We ran HSE06 on r2SCAN geometries on an O atom (bonded to 1 Ga and 3 Zn; to 1 Ga and 2 Zn without the defect; 3.23 Å from the defect) at interstitial H (charge -1; as H on metal; nearest metals Zn at 1.6 Å, Zn at 2.7 Å, Zn at 2.8 Å, Zn at 3.0 Å and Zn at 3.2 Å) in amorphous Ga-Zn oxide (Ga:Zn = 1:5) (remark: such values missed their lab check; a learned potential made the glass; usually not the lowest form at this charge; includes a lasting rearrangement of the glass; the sign means little, as η is near 1) and found that its quadrupole coupling C_Q of ¹⁷O is -4.04 MHz. We ran ωB97X-D3(BJ) on the gas-phase oxidative addition Pt(PF3)3 + H2O → PtH(OH)(PF3)3 (remark: a species has a lower, rearranged form) and found that its reaction entropy at 298 K and 1 bar is -139.5 J/(mol K) and its zero-point contribution to the reaction enthalpy is 2.6 kJ/mol. When electron-induced heterolytic cleavage of gas-phase Be(OH) into the Be cation and the OH anion is calculated with CCSD(T)//ωB97X-D3(BJ) (remark: not checked against measurements), the thermochemical threshold energy at 0 K is 12.01 eV. We ran HISS on O_i defect in amorphous In-Ga-Zn oxide, cation ratio In:Ga:Zn = 3:2:1 (at a site where it rests at charge 0 as a peroxide ion, with O bonded to Ga at 1.93 Å, In at 2.28 Å, and O bonded to In at 2.25 Å, Fermi level at the conduction band minimum, against ½O2) (remark: a learned potential made the glass; not checked against measurements, and a related check on crystals missed; one site in one model; includes a lasting rearrangement of the glass) and found that its formation energy (charge 0) is 0.65 eV. We ran ωB97X-D3(BJ) on the transition state of the gas-phase reaction Hf(CH3)2Cp2 + HOSiH2OSiH2OH → Hf(OSiH2OSiH2OH)(CH3)2Cp + CpH (singlet path; second reactant: a molecular model of a pair of neighbouring silanols; surface modeled: silica) (remark: another of the model's groups binds in the highest saddle, which may lie too low) and found that its H-C distance (forming bond) is 1.48 Å and its H-C Mayer bond order (forming bond) is 0.46. When the decomposition CO₂* → CO* + O* over Si-terminated IrSi(011), indexed with b < a < c is calculated with optB88-vdW//rev-vdW-DF2 (remark: not checked against measurements), the reaction energy (each species adsorbed separately) is 0.34 eV. We ran ωB97M-V/SMD//B3LYP-D4 with no outer waters on [PdCl₃(OH)]2− in water (square planar, spin multiplicity 1) and found that its intrinsic atomic orbital charge on Pd is 0.73 e, its mean intrinsic atomic orbital charge per Cl ligand is -0.68 e, its intrinsic atomic orbital charge on the hydroxide ligand is -0.68 e and its intrinsic atomic orbital charge on the most positive H is 0.359 e. When a Si dangling bond (backed by one Ge, one O and one Si) near the interface of HfO2/SiO2 on Si0.75Ge0.25(001) strained to Si (0.6 Å into the Si0.75Ge0.25 from interface 1, the upper (001) face of Si0.75Ge0.25 against SiO2, total charge 0, reaction: Si• + NH3 → Si-NH2 + H) is calculated with HSE06 + transition-state theory with a kT/h prefactor (remark: one path at one site in one model; the bonds that change differ from those named; the released atom ends up bonded, not free; the products have a lower arrangement; not checked against measurements), the log10 of the zero-point-corrected reverse rate per second (at 125 °C) is 11.0 and the log10 of the zero-point-corrected reverse rate per second (at 400 °C) is 12.0. We ran HSE06 on r2SCAN geometries on an O atom (neighbours In at 2.12 Å (which has 5 O), In at 2.13 Å (5 O), In at 2.28 Å (5 O), In at 2.45 Å (5 O); 2.85 Å from the defect) at an O vacancy (charge +1; the missing O was bonded to 2 In, 1 Ga and 1 Zn; nearest metals In at 2.1 Å, Zn at 2.3 Å, In at 2.6 Å, In at 3.2 Å and Ga at 3.2 Å) in non-crystalline In–Ga–Zn oxide with [In]:[Ga]:[Zn] = 5:1:3 (remark: a learned potential made the glass; it may ionize in a larger cell; this form is never the stable one in HSE06) and found that its net s spin on the atom (in its PAW sphere) is 0.007 electrons and its net p spin on the atom (in its PAW sphere) is 0.030 electrons. We ran optB88-vdW//rev-vdW-DF2 on the reaction iPr-dad* → 2 CH3CH(CH3)NCH* on Ni/Si-terminated NiSi(111) (iPr-dad: 1,4-diisopropyl-1,4-diazabutadiene) (remark: not checked against measurements; the surface itself rearranges) and found that its reaction energy (each species adsorbed separately) is -0.09 eV. When substitutional B at the Si site 2.1 Å below the Sc-terminated ScSi(010) surface (axes c < a < b) is calculated with RPBE on rescaled rev-vdW-DF2 geometries (remark: the same calculation in rev-vdW-DF2 missed its lab check on pure metals; run without spin, though it may be magnetic), the substitution energy (B taken from gaseous BH3 minus 3/2 H2, Si returned to solid Si) is 0.14 eV. When the removal of one surface atom as H2O(g) on initially bare a-InGaZnO₄ with 6.0 HBr adsorbed per nm² (cell area 1.16 nm²) is calculated with r2SCAN+rVV10 (remark: not checked against measurements; a rebuilt layer, which a real surface needn't reach; an upper bound; one patch of a glass that a learned potential made), the removal energy (at the easiest site found, with any ligands taken from the surface) is 1.69 eV. We ran LAK on r2SCAN geometries on a Ga atom (bonded to 5 O at 1.82 to 2.10 Å) in non-crystalline In–Ga–Zn oxide with [In]:[Ga]:[Zn] = 1:2:1 (defect-free quenched configuration #1) (remark: such values missed their lab check; a learned potential made the glass) and found that its quadrupole coupling C_Q of ⁷¹Ga is -19.2 MHz. When the oxidation of the Ge–Si bond in the SiGe cluster model GeH₂(SiH₃)-SiH₃ by HO₂⁻ in water (no further explicit waters, etchant at 1 mol/L, an alternative to the lowest path found, multistep oxidation) is calculated with DLPNO-CCSD(T)/CBS//B3LYP-D4 plus ωB97M-V/SMD solvation (remark: this method missed its lab check; rough, as a constrained structure stands in for a saddle; with so few waters the separated reactants lie too high, so the etchant seems too reactive; ωB97M-V's barriers for Ge and SiGe are far above those from measured etch rates), the Gibbs energy barrier at 25 °C (largest rise from the reactants or any minimum reached first) is 29.8 kJ/mol. When an O atom (bonded to 2 Ga and 1 Zn; 3.13 Å from the defect) at an O vacancy holding one H (charge -1; as H on metal; the missing O was bonded to 1 Ga and 3 Zn; nearest metals Ga at 1.7 Å, Zn at 2.0 Å, Zn at 2.7 Å, Zn at 3.1 Å and Zn at 3.2 Å) in non-crystalline In–Ga–Zn oxide with [In]:[Ga]:[Zn] = 1:3:6 is calculated with r2SCAN (remark: such values missed their lab check; a learned potential made the glass; it may ionize in a larger cell; metals trap two of the electrons, and in HSE06 such forms are almost never as stable as charge +1), the quadrupole coupling C_Q of ¹⁷O is 5.90 MHz and the field-gradient asymmetry η is 0.71. When a Si dangling bond (backed by two Si and one Ge, a centre of the Pb family) near the interface of SiO₂ layer on Si₀.₇₅Ge₀.₂₅(001) strained to match silicon in-plane (located in Si₀.₇₅Ge₀.₂₅, interface 1 at a distance of 0.9 Å) is calculated with HISS (remark: one site in one model; the same calculation in HSE06 failed its lab check on Si and SiC), the transition level above valence band of Si0.75Ge0.25 (0/-1) is 0.89 eV. We ran r2SCAN with a full core hole on an O atom (neighbours Ga at 2.05 Å (which has 5 O), In at 2.11 Å (5 O), In at 2.24 Å (6 O), In at 2.29 Å (6 O)) in non-crystalline In–Ga–Zn oxide with [In]:[Ga]:[Zn] = 4:1:1 (pristine, quenched model 1, 1 eV broadening, energies calibrated against the measured ZnO peak) (remark: such values missed their lab check; a learned potential made the glass) and found that its onset of the O K-edge absorption (where the cross-section reaches 0.25 Mb) is 531.78 eV, its centroid of the O K-edge absorption (over 528 to 548 eV) is 538.26 eV, its peak energy of the O K-edge absorption (1st of 2 peaks) is 533.3 eV and its peak energy of the O K-edge absorption (2nd of 2 peaks) is 538.4 eV. We ran HSE06 on a-In₂O₃ with interstitial O (site relaxing to a peroxide at q = 0, d(O–In) = 2.13, 2.32 Å on the first O and 2.18, 2.20, 2.47 Å on the second) (remark: a learned potential made the glass; not checked against measurements, and a related check on crystals missed; the RPA puts such levels lower in energy; one site in one model) and found that its transition level below conduction band (0/-2) is 0.97 eV. When the gas-phase dissociative electron attachment e⁻ + (COF)2 → FCO⁻ (much stretched) + FCO (parent molecule: oxalyl fluoride) is calculated with r2SCAN-D4//ωB97X-D3(BJ) (remark: not checked against measurements), the thermochemical threshold energy at 0 K is 1.35 eV. When reacted octafluorocyclobutane (split into C4F6 (with no bond to the surface) and 2 × F (on Si)) on Si(100)-p(2×2) (clean, buckled dimers) (θ = 0.85 nm⁻²) is calculated with r2SCAN on r2SCAN+rVV10 geometries (remark: other products may be lower), the shift of the vacuum level by the adsorbate (relative to the adsorbate-free surface) is 0.08 eV. When the reaction Al(hfac)(CH3)2* → Al(hfac)(CH3)* + CH3* on Cu(111) (hfac: hexafluoroacetylacetonate) is calculated with RPBE//rev-vdW-DF2, the energy of the transition state relative to the gas-phase reactant is 2.27 eV. When gaseous LiBr (name: lithium bromide) is calculated with binary-encounter-Bethe (BEB) theory on Hartree-Fock orbitals with an ωB97M-V threshold (remark: not checked against measurements), the total electron-impact ionization cross section at 70 eV is 7.21 Å², the total electron-impact ionization cross section at 100 eV is 6.48 Å², the total electron-impact ionization cross section at 200 eV is 4.63 Å², the total electron-impact ionization cross section at 500 eV is 2.51 Å² and the total electron-impact ionization cross section at 1000 eV is 1.48 Å². We ran ωB97M-V//ωB97X-D3(BJ) on gaseous Ta(allyl)Cl4 (name: (allyl)tetrachlorotantalum) (remark: not checked against measurements) and found that its vertical ionization energy is 9.42 eV, its adiabatic ionization energy (the cation is rearranged) is 8.41 eV, its vertical electron affinity is 2.18 eV, its adiabatic electron affinity is 2.58 eV and its anion vertical detachment energy is 2.94 eV. When an Y vacancy (V_{Y}) in YAl₃ (P6₃/mmc, #194) is calculated with r2SCAN, the relaxation volume (96-site supercell) is -10.9 Å³.